First-principles data

transition-state theory on HSE06-D3(BJ)//r²SCAN+rVV10 (no better than guessing on published processes) gives the initial uptake of methylsilane with no inhibitor on bare Si0.5Ge0.5(100), with buckled dimers (p(2×2)) versus amorphous SiO2 with 4.1 OH per nm² (precursor at 10 Pa) (remark: r2SCAN+rVV10 missed its lab check on sticking probabilities; first steps on ideal surfaces, not a film's selectivity; one patch of a glass that a learned potential made; the limits are for a further step that takes 1 s or no time; the slab has a lower form; this approach missed its lab check on selectivity) a lower bound on the uptake rate ratio of bare SiGe to SiO₂ at 500 °C (in orders of magnitude) of 7.5, a lower bound on the uptake rate ratio of bare SiGe to SiO₂ at 600 °C (in orders of magnitude) of 5.3, an upper bound on log₁₀[r_uptake(bare SiGe)/r_uptake(SiO₂)] at T = 500 °C of 8.8 and an upper bound on log₁₀[r_uptake(bare SiGe)/r_uptake(SiO₂)] at T = 600 °C of 8.0.